DFT results

According to DFT-r2SCAN, Cu2Ga2SeS3 (space group C2) has a κ_lat along the a axis at 300 K from the phonon Boltzmann equation in r2SCAN of 9.43 W/mK, a lattice thermal conductivity along the b axis at 300 K (BTE, r2SCAN) of 8.33 W/mK, a lattice contribution to the c-axis thermal conductivity at 300 K from Boltzmann transport theory at the r2SCAN level of 9.34 W/mK, a phonon mean free path at which the normalized cumulative κL reaches 0.5 (BTE with r2SCAN, T = 300 K) of 178.3 nm, a κL (avg., isotopically pure, 300 K, r2SCAN-BTE) of 9.19 W/mK and a 4-phonon to total scattering rate ratio for heat-carrying modes (phonon BTE, r2SCAN, 300 K) of 11.5 %.
According to DFT-r2SCAN, Cs1 La1 Se2 (space group #166) has a κ_lat along the a axis at 300 K from the phonon Boltzmann equation in r2SCAN of 2.38 W/mK, a lattice thermal conductivity along the b axis at 300 K (BTE, r2SCAN) of 2.38 W/mK, a lattice contribution to the c-axis thermal conductivity at 300 K from Boltzmann transport theory at the r2SCAN level of 1.42 W/mK, a phonon mean free path at which the normalized cumulative κL reaches 0.5 (BTE with r2SCAN, T = 300 K) of 14.2 nm, a κL (avg., isotopically pure, 300 K, r2SCAN-BTE) of 2.07 W/mK and a 4-phonon to total scattering rate ratio for heat-carrying modes (phonon BTE, r2SCAN, 300 K) of 10.2 %.
At the DFT-r2SCAN level, YScO3 (space group Pnma) shows a κ_lat along the a axis at 300 K from the phonon Boltzmann equation in r2SCAN of 3.72 W/mK, a lattice thermal conductivity along the b axis at 300 K (BTE, r2SCAN) of 3.33 W/mK, a lattice contribution to the c-axis thermal conductivity at 300 K from Boltzmann transport theory at the r2SCAN level of 3.55 W/mK, a phonon mean free path at which the normalized cumulative κL reaches 0.5 (BTE with r2SCAN, T = 300 K) of 27.0 nm, a κL (avg., isotopically pure, 300 K, r2SCAN-BTE) of 3.54 W/mK and a 4-phonon to total scattering rate ratio for heat-carrying modes (phonon BTE, r2SCAN, 300 K) of 16.6 %. As measured, YScO3 (cubic sesquioxide, Ia-3) has a thermal conductivity of 4.1 W/(m K) (single crystal, undoped).
According to DFT-r2SCAN, La3AgO (space group Cmcm) (remark: without scattering by electrons; metallic, and in good metals electrons carry most of the heat; the lattice part leaves out scattering by electrons, so may be too high) has a κ_lat along the a axis at 300 K from the phonon Boltzmann equation in r2SCAN of 1.71 W/mK, a lattice thermal conductivity along the b axis at 300 K (BTE, r2SCAN) of 1.10 W/mK, a lattice contribution to the c-axis thermal conductivity at 300 K from Boltzmann transport theory at the r2SCAN level of 1.57 W/mK, a κL (avg., isotopically pure, 300 K, r2SCAN-BTE) of 1.46 W/mK and a LTC in the direction of easiest heat flow at 300 K from the phonon Boltzmann equation at the r2SCAN level of 1.71 W/mK.
At the DFT-r2SCAN level, Ag2ZnSiSe3S (space group Cm) shows a κ_lat along the a axis at 300 K from the phonon Boltzmann equation in r2SCAN of 0.80 W/mK, a lattice thermal conductivity along the b axis at 300 K (BTE, r2SCAN) of 0.74 W/mK, a lattice contribution to the c-axis thermal conductivity at 300 K from Boltzmann transport theory at the r2SCAN level of 0.60 W/mK, a phonon mean free path at which the normalized cumulative κL reaches 0.5 (BTE with r2SCAN, T = 300 K) of 5.6 nm, a κL (avg., isotopically pure, 300 K, r2SCAN-BTE) of 0.71 W/mK and a 4-phonon to total scattering rate ratio for heat-carrying modes (phonon BTE, r2SCAN, 300 K) of 25.2 %.
According to DFT-r2SCAN, zinc silicate phase III has a κ_lat along the a axis at 300 K from the phonon Boltzmann equation in r2SCAN of 8.80 W/mK, a lattice thermal conductivity along the b axis at 300 K (BTE, r2SCAN) of 12.74 W/mK, a lattice contribution to the c-axis thermal conductivity at 300 K from Boltzmann transport theory at the r2SCAN level of 12.70 W/mK, a phonon mean free path at which the normalized cumulative κL reaches 0.5 (BTE with r2SCAN, T = 300 K) of 112.5 nm, a κL (avg., isotopically pure, 300 K, r2SCAN-BTE) of 11.71 W/mK and a 4-phonon to total scattering rate ratio for heat-carrying modes (phonon BTE, r2SCAN, 300 K) of 9.0 %.
At the r2SCAN+rVV10 level, Cu3 Sb1 Te4 (space group #121) (remark: without scattering by electrons; metallic, and in good metals electrons carry most of the heat; the lattice part leaves out scattering by electrons, so may be too high) shows a κ_lat along the a axis at 300 K from the phonon Boltzmann equation in r2SCAN of 6.31 W/mK, a lattice thermal conductivity along the b axis at 300 K (BTE, r2SCAN) of 6.31 W/mK, a lattice contribution to the c-axis thermal conductivity at 300 K from Boltzmann transport theory at the r2SCAN level of 4.99 W/mK, a κL (avg., isotopically pure, 300 K, r2SCAN-BTE) of 5.95 W/mK and a LTC in the direction of easiest heat flow at 300 K from the phonon Boltzmann equation at the r2SCAN level of 6.31 W/mK. Experiment gives Cu3 Sb1 Te4 (phase not stated) a thermal conductivity of 5 W/(m K) (300 K).
At the DFT-r2SCAN level, pyrite-type MgSe₂ (space group #205) shows a κ_lat along the a axis at 300 K from the phonon Boltzmann equation in r2SCAN of 6.41 W/mK, a lattice thermal conductivity along the b axis at 300 K (BTE, r2SCAN) of 6.41 W/mK, a lattice contribution to the c-axis thermal conductivity at 300 K from Boltzmann transport theory at the r2SCAN level of 6.41 W/mK, a phonon mean free path at which the normalized cumulative κL reaches 0.5 (BTE with r2SCAN, T = 300 K) of 38.0 nm, a κL (avg., isotopically pure, 300 K, r2SCAN-BTE) of 6.84 W/mK and a 4-phonon to total scattering rate ratio for heat-carrying modes (phonon BTE, r2SCAN, 300 K) of 8.9 %.